Computed values

We ran r2SCAN with HSE06 band edges on an interstitial Ti atom (Ti_i) in zinc-blende SiC (remark: a lower state may be missing) and found that its highest stable charge is 4 e and its lowest stable charge is 0.00 e.

We ran r2SCAN with HSE06 band edges on La on In's site in bixbyite In2O3 (space group Ia-3) (on the 24d site with 6 O neighbours at a mean 2.19 Å) and found that its highest stable charge is 2 e and its lowest stable charge is 0.00 e.

We ran r2SCAN with HSE06 band edges on Re replacing Si (ReSi) in quartz (SiO2) (space group P3221) (remark: a further charge may be stable) and found that its highest stable charge is 2 e.

When Zr replacing Al (ZrAl) in CuAu-ordered Ga0.5Al0.5As (an ordered alloy) is calculated with r2SCAN with HSE06 band edges (remark: this method missed its lab check), the highest stable charge is 1 e and the lowest stable charge is 0.00 e.

We ran HSE06 on an interstitial Mo atom (Mo_i) in zinc-blende AlP (space group F-43m) (remark: a lower state may be missing; this method missed its lab check) and found that its highest stable charge is 2 e and its lowest stable charge is 0.00 e.

When an interstitial Mg atom (Mg_i) in YAl3N4 (space group Cm) (an ordered alloy) is calculated with DD-RSH-CAM (remark: a lower state may be missing; a further charge may be stable; this method missed its lab check), the highest stable charge is 2 e and the lowest stable charge is 0.00 e.

When C replacing O (CO) in ordered Hf0.5Zr0.5O2 (space group Cmmm) (on the 4g site with 1 Hf + 2 Zr neighbours at a mean 2.10 Å) is calculated with r2SCAN with HSE06 band edges (remark: a further charge may be stable), the highest stable charge is 4 e and the lowest stable charge is -2 e.

We ran r2SCAN with HSE06 band edges on Ta replacing Te (TaTe) in α-TeO2 (space group P41212) (remark: this method missed its lab check) and found that its highest stable charge is 1 e and its lowest stable charge is -1 e.

When O on N's site in alpha-Si3N4 (space group P31c) (on the 6c site with 3 Si neighbours at a mean 1.73 Å) is calculated with HSE06 (remark: this method missed its lab check), the highest stable charge is 1 e and the lowest stable charge is -1 e.

When interstitial Al in B4C (space group Cm) is calculated with HSE06 (remark: a lower state may be missing; a further charge may be stable; this method missed its lab check), the highest stable charge is 3 e and the lowest stable charge is -2 e.

When Sn on Se's site in alpha-GeSe (space group Pnma) is calculated with HSE06 (remark: a further charge may be stable), the highest stable charge is 0.00 e and the lowest stable charge is -2 e.

We ran HSE06 on Se replacing As (SeAs) in cubic BAs (space group F-43m) (remark: a further charge may be stable; this method missed its lab check) and found that its highest stable charge is 1 e and its lowest stable charge is 0.00 e.

We ran r2SCAN with HSE06 band edges on Ta replacing Zn (TaZn) in zincite (ZnO) (remark: a further charge may be stable) and found that its highest stable charge is 3 e and its lowest stable charge is 2 e.

We ran HSE06 on P replacing O (PO) in polar orthorhombic ZrO2 (on the 4a site with 3 Zr + 1 O neighbours at a mean 2.23 Å) (remark: a further charge may be stable; not checked against measurements) and found that its highest stable charge is 5 e and its lowest stable charge is -1 e.

When Ca on Si's site in GeSi3 (space group P-4m2) (an ordered alloy, on the 2g site with 2 Si + 2 Ge neighbours at a mean 2.38 Å) is calculated with r2SCAN with HSE06 band edges (remark: a further charge may be stable; this method missed its lab check), the highest stable charge is 0.00 e.

When Si replacing N (SiN) in wurtzite GaN is calculated with r2SCAN with HSE06 band edges (remark: a further charge may be stable; this method missed its lab check), the highest stable charge is 5 e and the lowest stable charge is -1 e.

When an interstitial Cu atom (Cu_i) in 2H-MoS2 (space group P63/mmc) is calculated with DD-RSH-CAM (remark: a lower state may be missing; this method missed its lab check), the highest stable charge is 1 e and the lowest stable charge is 0.00 e.

When Bi replacing Si (BiSi) in β-MoSi2 (space group P6222) is calculated with HSE06 (remark: a further charge may be stable; this method missed its lab check), the highest stable charge is 1 e and the lowest stable charge is 0.00 e.

We ran r2SCAN+rVV10 with HSE06 band edges on Re replacing In (ReIn) in ZB InP (remark: a charge may not be stable) and found that its highest stable charge is 2 e.

When an interstitial W atom (W_i) in trigonal Te is calculated with DD-RSH-CAM (remark: a lower state may be missing; a charge may not be stable; a further charge may be stable; this method missed its lab check), the highest stable charge is 3 e.

We ran r2SCAN with HSE06 band edges on Pb replacing Al (PbAl) in α-Al2O3 (remark: this method missed its lab check) and found that its highest stable charge is 1 e and its lowest stable charge is -1 e.

When H on N's site in wurtzite InN (space group P63mc) is calculated with DD-RSH-CAM (remark: a further charge may be stable; this method missed its lab check), the highest stable charge is 2 e and the lowest stable charge is 0.00 e.

When Re on Ge's site in diamond-cubic Ge (space group Fd-3m) is calculated with DD-RSH-CAM (remark: a further charge may be stable; this method missed its lab check), the highest stable charge is 0.00 e and the lowest stable charge is -1 e.

When Mg replacing Nb (MgNb) in ferroelectric LiNbO3 (space group R3c) is calculated with HSE06 (remark: a further charge may be stable), the highest stable charge is 2 e and the lowest stable charge is -3 e.

We ran HSE06 on Ca replacing Ti (CaTi) in rutile (TiO2) (remark: a further charge may be stable) and found that its highest stable charge is 0.00 e and its lowest stable charge is -2 e.

We ran r2SCAN with HSE06 band edges on an interstitial H atom (H_i) in normal spinel MgAl2O4 (remark: a lower state may be missing) and found that its highest stable charge is 1 e and its lowest stable charge is -1 e.

When interstitial Fe in ScAl7N8 (space group Cm) (an ordered alloy) is calculated with HSE06 (remark: a lower state may be missing; this method missed its lab check), the highest stable charge is 3 e and the lowest stable charge is -1 e.

We ran r2SCAN with HSE06 band edges on Sb replacing Dy (SbDy) in cubic Dy2O3 (on the 8a site with 6 O neighbours at a mean 2.28 Å) and found that its highest stable charge is 2 e and its lowest stable charge is -2 e.

We ran DD-RSH-CAM on P replacing O (PO) in ZnInGaO4 (space group R3m) (on the 3a site with 3 Ga neighbours at a mean 1.91 Å) (remark: a lower state may be missing; a further charge may be stable; this method missed its lab check) and found that its highest stable charge is 5 e and its lowest stable charge is -1 e.

When B replacing Ga (BGa) in β-Ga2O3 (space group C2/m) (on the 4i site with 4 O neighbours at a mean 1.85 Å) is calculated with HSE06 (remark: the carriers may be the host's own; a charge may not be stable), the highest stable charge is 2 e.

We ran r2SCAN with HSE06 band edges on Ga replacing Ta (GaTa) in B-Ta2O5 (space group C2/c) (remark: a further charge may be stable) and found that its highest stable charge is 0.00 e and its lowest stable charge is -2 e.

We ran HSE06 on an interstitial Mg atom (Mg_i) in cubic Y2O3 (remark: a further charge may be stable; a lower state may be missing; this method missed its lab check) and found that its highest stable charge is 2 e and its lowest stable charge is 0.00 e.